crystal; space group; theory; median phonon energy weighted by contribution to the resistivity at 77 K [meV]
orthorhombic NiPrGe2; Cmcm; DFT-r2SCAN; 14
LaPt5; P6/mmm; PBEsol with spin–orbit coupling; 9.3
epsilon-Ti2N; P4_2/mnm; DFT-r2SCAN; 26
ThSi; Pnma; PBEsol with spin–orbit coupling; 11
hexagonal Al3PdY3Si2; P-62m; DFT-r2SCAN; 16
Ni3PtSi4; P21/m; DFT-r2SCAN; 15
cubic IrSr2; Fm-3m; PBEsol with spin–orbit coupling; 7.0
YAuAl3; I4mm; DFT-r2SCAN; 10